Computed values

| crystal | case | theory | remark | result |
|---|---|---|---|---|
| H-decorated O vacancy near the interface of amorphous HfO2 on amorphous SiO2 | 1.5 Å into the amorphous SiO2 from interface 1 | TASK | one site in one model; a metastable level in HSE06; the same calculation in HSE06 missed its lab check | transition level above valence band of amorphous HfO2 (+1/0) 4.39 eV |
| an O vacancy with added H near the interface of amorphous HfO2 on amorphous Al2O3 | 5.0 Å into the amorphous Al2O3 from interface 1 | hybrid DFT (HSE06) | one site in one model; a metastable level; this method missed its lab check | transition level above valence band of amorphous HfO2 (0/-1) 4.46 eV |